- Ce₂CdHgO₆ (R32), (11-20)-plane biaxial strain: +2.4%: CHGNet 0.3.0+D3(BJ) (machine-learned potential) strain energy E_s 5.127 meV atom⁻¹, average of the two in-plane principal stresses (tension taken as positive) 2.199 GPa